Calculated properties

the cleavage of one Br atom from adsorbed SiH3Br to form SiH3* and Br* on the Sc/Si termination of ScSi(010) (axes chosen so that c < a < b) was studied in harmonic transition-state theory on r2SCAN+rVV10//rev-vdW-DF2 (remark: the same calculation in rev-vdW-DF2 missed its lab check on barriers; the saddle has no imaginary mode on a rigid slab; it probably has a faster way to split; the saddle is mainly another motion than the bond's breaking), where its log10 of the rate constant of the forward reaction in s⁻¹ at 200 °C equals 12.1, its log10 of the rate constant of the forward reaction in s⁻¹ at 300 °C equals 12.1, its log10 of the rate constant of the forward reaction in s⁻¹ at 400 °C equals 12.2, its log10 of the reverse reaction rate per site in s⁻¹ at unit coverages and 300 °C equals 0.2 and its log10 of the reaction probability per gas-surface collision at 300 °C equals 0.0.

Within HSE06 ΔSCF on r2SCAN+rVV10 geometries, an N atom (in C12H31MoN4; bonded to H, 2 C and Mo; donating an H bond to O) of reacted Mo(NtBu)2(NMe2)2 (turned into C12H31MoN4 (with H from the slab, on O)) on Al2O3 (amorphous, 7.2 surface OH per nm²) (adsorbate coverage of 0.45 per nm²) (remark: its lab check passed, but had no case like this; one small patch, and a learned potential made the glass; the surface is metastable, as it has a lower form; other products may be lower) is found to have a N 1s core-level binding energy (CLBE, from the surface's pre-adsorption vacuum level, aligned to one measured peak) of 405.18 eV.

An ordered monolayer of the phosphonic acid C18H39O3P (R-PO(OH)2 → RPO3H* + ½ H2, R = octadecyl) on Ti(0001) (clean surface) (molecular coverage 3.37 nm⁻², 1 per periodic cell) was studied in BEEF-vdW on rev-vdW-DF2 geometries (remark: not checked against measurements; r2SCAN+rVV10's magnetism here may be an artefact; a packing with broken molecules is lower, so the layer may not last; without spin, though the layer may be magnetic), where its monolayer formation energy per molecule from the uncoated substrate and the vapor (negative values favorable) equals -4.48 eV.

Within PBEsol ΔSCF on r2SCAN+rVV10 geometries, a surface Ta atom (bonded to 10 Ta, and to 2 Cl of the adsorbate; 0.1 Å above the adsorbate-free surface's top heavy atom) beside the adsorbed product of the step WCl5 → WCl4* + Cl* on bare Ta(110) (coverage 0.81 per nm²) (remark: its lab check passed, but had no case like this; the product may have lower forms) is found to have a Ta 4f7/2 binding energy (referenced to the Fermi level, calibrated to one measured line) of 22.16 eV and a Ta 4f7/2 CLS relative to the substrate component of 0.59 eV.

the wet-etch step in which aqueous HF2⁻ and NH4⁺ together break the Ge-Si bond of the SiGe model Ge(SiH3)2(OH)-SiH3 (direct mechanism with no adduct intermediate, 3 additional explicit waters, preformed etchant complex at 1 mol/L) was studied in PBE0-D3(BJ)/SMD//B3LYP-D4 (remark: this method missed its lab check), where its reactant-complex free energy at 25 °C, referenced to the free reactants equals 15.1 kJ mol⁻¹, its free energy at 25 °C of the bond-cleaved intermediate with a new group on the centre, relative to the isolated reactants equals 152.9 kJ mol⁻¹ and its ΔGPC relative to isolated reactants (T = 25 °C) equals 19.0 kJ mol⁻¹.

Within r²SCAN, (100) cleavage through a layer of substitutional W on Ti sites in titanium mononitride (TiN) (Fm-3m, cubic) (1 W per 4 primitive 2D cells (2.79 nm⁻²), neutral cell, cleavage plane between layers 2.12 Å apart, both faces expose Ti and N) is found to have a normal traction Tn at rigid opening δ = 2.2 Å of 2.64 GPa.

Within B3LYP-D4/C-PCM, the first transition state in the aqueous cleavage of the Si-N bond of Si(NHSiH3)(NH2)2-NH2 (a cluster model of silicon nitride) by H3PO4 with H3O⁺ (3 further explicit waters, etchant at 1 mol/L, its parts already together, associative path; at this point: Si-O forms) is found to have a Si-N bond distance (bond to the leaving group) of 1.701 Å, an abs(ν_imag) of 89 1/cm, a length of the partially formed Si-O bond of 2.438 Å and an entering group–reaction centre–leaving group angle of 172 °.

Within r2SCAN-D4//ωB97X-D3(BJ), the gas-phase dissociative electron attachment e⁻ + SbCl2(OSiMe3) → SbCl(OSiMe3) + Cl⁻ (remark: not checked against measurements) is found to have a thermochemical threshold Eth(0 K) of -0.02 eV.

Within HSE, the Mn_Ga-Si_Ga complex in α-gallium(III) nitride (lowest-energy structure taken separately for each charge) (remark: the pair may not be bound; its two charges lie on unlike sites or axes; not checked against measurements) is found to have a CTL (+2/+1) referenced to the valence band edge, cell volume changed hydrostatically by -1.5% of 0.471 eV, a CTL (+2/+1) referenced to the valence band edge, cell volume changed hydrostatically by +1.5% of 0.437 eV, a Fermi level above EV at which the stable charge state changes between +2 and +1, with -2% biaxial strain in the (001) plane of 0.365 eV, a Fermi level above EV at which the stable charge state changes between +2 and +1, with +2% biaxial strain in the (001) plane of 0.356 eV, a thermodynamic transition level (+2/+1) relative to the valence band maximum, uniaxial stress along [100] giving -1% strain, energetically preferred orientation of 0.425 eV and a thermodynamic transition level (+2/+1) relative to the valence band maximum, uniaxial stress along [100] giving +1% strain, energetically preferred orientation of 0.444 eV.

SiH3CH3(ads) → CH3(ads) + SiH3(ads) on TaSi2(10-12) (Si termination, F precoverage 15.7 nm⁻²) (periodic surface cell of 1.53 square nanometres) was studied in harmonic transition-state theory on rev-vdW-DF2 (remark: this method missed its lab check on clean surfaces' barriers; the layer has a lower arrangement that the search missed; the barrier may be too high, as the path starts above the reactants' lowest state; the surface itself rearranges; counts from the reactant's rearranged layer; the top may be too high, as its layer is in a higher form than the reactant's; the search may have missed a lower arrangement of the layer; may include a further rebuilding of the surface), where its log10 of the reactive uptake coefficient at 300 °C, excluding site blocking by the layer equals -16.7.

An O atom (bonded to 1 Ga and 3 Zn; 3.59 Å from the defect) at an O vacancy (charge +2; the missing O was bonded to 2 Ga and 1 Zn; nearest metals Zn at 1.6 Å, Ga at 2.2 Å, Ga at 2.6 Å, Zn at 3.2 Å and Ga at 3.3 Å) in amorphous gallium zinc oxide with an atomic Ga:Zn ratio of 1:1 was studied in r²SCAN (remark: such values missed their lab check; a learned potential made the glass; includes a lasting rearrangement of the glass; the sign means little, as η is near 1), where its oxygen-17 quadrupolar coupling C_Q equals -1.93 MHz and its EFG asymmetry parameter η equals 0.93.

An In atom (bonded to 6 O; 3.64 Å from the defect) at interstitial H (charge -1; as H on metal; nearest metals In at 2.0 Å, In at 2.0 Å, Ga at 3.0 Å, Ga at 3.2 Å and In at 3.5 Å) in amorphous indium gallium oxide with an atomic In:Ga ratio of 2:1 was studied in r²SCAN (remark: such values missed their lab check, which had only other elements; a learned potential made the glass; usually not the lowest form at this charge; includes a lasting rearrangement of the glass), where its ¹¹⁵In C_Q equals 93 MHz and its EFG asymmetry parameter η equals 0.88.

Within PBEsol on HSE06 geometries, the B_C-Si_C complex in cubic diamond (carbon) (charge 0, spin 1/2, about C3v symmetry, nucleus: C with 4 C at 1.53 to 1.55 Å, 4.2 Å from the atom with the most spin, mean of 3 alike) is found to have an isotropic ¹³C hyperfine coupling constant of 4.08 MHz, a dipolar ¹³C hyperfine coupling constant T (A∥ = a_iso + 2T) of 2.32 MHz and a spin-up minus spin-down electron count in the atom's Voronoi cell of 0.015 electrons.

Within r²SCAN, an O vacancy with one H 3.4 Å away (charge 0; as H on metal; the missing O was bonded to 2 Ga and 1 Zn; the metals nearest to the vacant site are Ga at 1.3 Å, Ga at 2.0 Å, Zn at 2.6 Å, Zn at 3.1 Å and Zn at 3.4 Å) in amorphous In-Ga-Zn-O (In:Ga:Zn = 1:1:2) (remark: not checked against measurements; a learned potential made the glass; this form is never the stable one in HSE06) is found to have a root-mean-square width of the entire electron spin resonance spectrum arising from indium, gallium and hydrogen hyperfine interactions of 47.2 mT, an overall ESR hyperfine broadening from In, Ga and H nuclei (standard deviation σ, single dominant nucleus excluded) of 20.2 mT and a spin delocalization (participation ratio, fraction of the ~160-atom cell) of 0.051.

Within r²SCAN, an In atom (bonded to 5 O; 3.04 Å from the defect) at interstitial H (charge +1; as a hydroxyl; nearest metals Zn at 2.3 Å, Ga at 2.4 Å, In at 2.6 Å, Ga at 3.0 Å and In at 3.0 Å) in amorphous In-Ga-Zn-O (In:Ga:Zn = 3:2:1) (remark: such values missed their lab check, which had only other elements; a learned potential made the glass) is found to have a ¹¹⁵In C_Q of -263 MHz and an EFG asymmetry parameter η of 0.70.

Within r2SCAN ΔSCF on r2SCAN+rVV10 geometries, a C atom (in a molecule with no bond to the surface; bonded to 2 H, N and C) of intact adsorbed HNEtMe on α-cristobalite SiO2(101) surface with 4.9 single silanol groups per nm² (adsorbate coverage of 0.61 per nm²) (remark: not checked against measurements; at best metastable, as a reacted form is lower) is found to have a core-level C 1s binding-energy shift (relative to C bonded to 2 H, N and C in gaseous HNEtMe) of 0.31 eV, an initial-state part of the C 1s shift (relative to C bonded to 2 H, N and C in gaseous HNEtMe) of 0.99 eV and a final-state (screening) part of the C 1s shift (relative to C bonded to 2 H, N and C in gaseous HNEtMe) of -0.68 eV.

Within rev-vdW-DF2, the reaction SiH3Cl* → SiH2Cl* + H* on Si-terminated MnP-type RhSi(011) (axes b < a < c) precovered with 8.8 Cl per nm² (1.58 nm² cell) (remark: not checked against measurements; the layer rearranges into a higher form than its reference, and a lower one may exist; an adsorbed state may be short-lived) is found to have a ΔE_rxn (species adsorbed separately) of -0.84 eV.

Within RPBE ΔSCF on r2SCAN+rVV10 geometries, a surface Ni atom (bonded to 4 Si, and to C of the adsorbate; 0.2 Å above the adsorbate-free surface's top heavy atom) beside intact adsorbed Cr(CO)6 on bare, unpassivated NiSi(010) (space group No. 62, Pnma setting, b shortest) (adsorbate coverage of 0.89 per nm²) (remark: its lab check passed, but had no case like this; the thin slab distorts; the surface is metastable, as it has a lower form; at best metastable, as a reacted form is lower) is found to have a Ni 2p3/2 CLS relative to the substrate component of -0.71 eV.

Within HSE, interstitial Ga near the interface of amorphous HfO2 on amorphous InGaZn4O7 (1.0 Å into the amorphous InGaZn4O7 from interface 2, bonded to 5 O at charge +3) (remark: one site in one model; the defect moves or rebonds away from this site) is found to have a total spin magnetization in charge state +3 of 0.00 μ_B, a d(Ga–O), shortest bond of the Ga atom, q = +3 of 1.896 Å and an atomic charge of Ga in the intrinsic atomic orbital basis, charge state +3 of 0.95 e.

Within HISS, the Ge_Si-Pt_Si complex in c-silicon (spin magnetic moments of 0 and 1 μB in charge states 0 and -1, respectively) (remark: the spin is unsure; the pair isn't bound at some charges; such values missed their lab check) is found to have a reorganisation energy λ for q = 0, starting at the q = -1 equilibrium geometry of 0.15 eV, a Huang–Rhys factor on the q = 0 potential energy surface, starting from the q = -1 structure of 10, a ħω_eff, charge state q = 0, along the 0/-1 configuration coordinate of 15 meV, a reorganisation energy λ for q = -1, starting at the q = 0 equilibrium geometry of 0.15 eV, a Huang–Rhys factor on the q = -1 potential energy surface, starting from the q = 0 structure of 13 and a ħω_eff, charge state q = -1, along the 0/-1 configuration coordinate of 12 meV.

Within transition-state theory on RPBE with r2SCAN+rVV10's prefactor, a single Si atom adsorbed on Al(110) (remark: the same calculation in r2SCAN+rVV10 missed its lab check on barriers) is found to have a surface-diffusion hop rate per path, lowest-barrier direction, 25 °C of 1.2 s⁻¹, a surface-diffusion hop rate per path, lowest-barrier direction, 100 °C of 410 s⁻¹, a surface-diffusion hop rate per path, lowest-barrier direction, 250 °C of 310000 s⁻¹ and a surface-diffusion hop rate per path, lowest-barrier direction, 400 °C of 1.2e+07 s⁻¹.

Within HSE06 ΔSCF on r2SCAN+rVV10 geometries, a C atom (in CH3O3S; bonded to 3 H and S) of the adsorbed product of the step OH* + MeSO3H → O3SMe* + H2O on hydroxylated rutile SnO2(110) (OH_t 4.7 nm⁻², OH_br 4.7 nm⁻²) (adsorbate coverage of 0.78 per nm²) (remark: not checked against measurements; the product may have lower forms) is found to have an EB(C 1s) − EB(C 1s, C bonded to 3 H and S in gas-phase MeSO3H) of -1.44 eV.

Within RPBE//rev-vdW-DF2, the reaction Cu(hfac)(vtms)* → Cu(CF3C(O)CC(CF3)O)(vtms)* + H* on Al-terminated θ-CuAl2(001) precovered with 1.6 CH3CH(CH2)CH3 per nm² (1.83 nm² cell, hfac: hexafluoroacetylacetonate, vtms: vinyltrimethylsilane, SiC5H12) (remark: the layer has a lower arrangement that the search missed; the clean surface was searched harder than the layer; the clean surface's value is doubtful; it binds differently on the clean surface) is found to have an ETS(covered) − ETS(clean), both relative to the gas phase of 0.74 eV.

Within GGA-PBEsol, polar orthorhombic (Pca21) Hf0.5Zr0.5O2 with Al on 6.25% of the cation sites, Gd on 6.25% of the cation sites and compensating vacancies on 3.12% of the O sites (stress-free, one quasi-random Hf14Zr14Al2Gd2O62 cell, uniform polarization reversal with oxygen crossing the cation planes, through Pbcm) (remark: not checked against measurements) is found to have a ΔEsw (switching barrier) of 147.1 meV per formula unit, a relative energy of the reversed state (initial state = 0, dopants not redistributed) of 7.0 meV per formula unit and a spontaneous polarisation along c, taken as half the switched charge of 76.7 μC/cm².